DFT results

Ti2VO6 (P42/mnm)
functional: r2SCAN+U
Weiss temperature θ_W: -7.0 K

LaMn2GeN (Cmcm, orthorhombic)
functional: DFT (r2SCAN)
Weiss temperature θ_W: -1930 K

Ti2Cr (Cmcm)
functional: DFT (r2SCAN)
remark: With all its spins parallel, the crystal lies 50 meV per spin above this order in r2SCAN, which is far less than in the model. So its spins don't follow the model, and none of these values can be relied on
Weiss temperature θ_W: -1690 K

Nb3Co4B7 (Cmcm, orthorhombic)
functional: DFT (r2SCAN)
Weiss temperature θ_W: 80 K